DFT results

RPBE run on Co diffusion along the (20-21)[1-210] symmetric tilt grain boundary in hcp Ru (remark: the same calculation in r2SCAN missed its lab check) finished: solute segregation energy from the preferred site in bulk ruthenium (negative for binding) = -0.28 eV